DFT results

crystal  space group  case  theory  remark  result
Mn2LiO3F  #62  -  PBE+U  -  magnetic moment per atom 1.14 μ_B/atom
NiSi (nickel monosilicide)  #59  -  LDA (VWN)  -  electronic density of states near the Fermi level (within about 0.2 eV) 0.275 states/eV per atom; avg. Fermi velocity v_F 5.900 10⁵ m/s
pyrophanite (manganese metatitanate)  #148  -3% biaxial strain in the (0001) plane  PBE+U  -  magnetic moment per atom 0.00 μ_B/atom
NiCo2Fe  #166  -  PBE  -  magnetic moment per atom 1.60 μ_B/atom
3C-metallic silver  -  -  LDA (VWN)  -  electronic density of states near the Fermi level (within about 0.2 eV) 0.271 states/eV per atom; avg. Fermi velocity v_F 13.98 10⁵ m/s
GaAl3O6  Pm  -  PBE  -  lattice parameter a 5.334 Å; lattice parameter b 3.078 Å; lattice parameter c 6.173 Å; crystal density 4.221 g/cm3; average nearest-neighbor distance 1.892 Å; angle between the a and c axes of the conventional cell 106.7 deg
MoCsH3  #221  -  LAK  -  max. atomic spin moment m_s 3.497 μ_B
In3TiN4  #221  -  PBEsol  doubtful: it includes the strain energy of another functional's geometry  ΔE_f -0.33 eV atom⁻¹